Calculated properties

* clean (2 × 1) Si(001) surface, band of the Ge-H stretch of GeH bonded to three Si (one mode per cell) at the reacting site after the step SiH2Cl2(g) → SiHCl2* + H* (at neighbouring atoms of two dimers in one row (bare Ge and bare Ge)), 2.4 nm² cell: rev-vdW-DF2 (remark: the product may have lower forms) mean length of the stretching bonds 1.555 Å
* SiO2 on pseudomorphic Si0.75Ge0.25(110) with the in-plane lattice constant of Si, Si dangling bond (backed by three Si, a centre of the Pb family) near the interface, 0.7 Å into the Si0.75Ge0.25 from interface 2, total charge 0, reaction: Si-H → bare Si + H in a nearby bond: RPBE + transition-state theory with a kT/h prefactor (remark: one path at one site in one model; the same calculation in HSE06 missed its lab check) log10 of the zero-point-corrected forward rate per second (at 125 °C) -17.9, log10 of the zero-point-corrected forward rate per second (at 400 °C) -5.1, log10 of the zero-point-corrected reverse rate per second (at 125 °C) 6.0, log10 of the zero-point-corrected reverse rate per second (at 400 °C) 9.1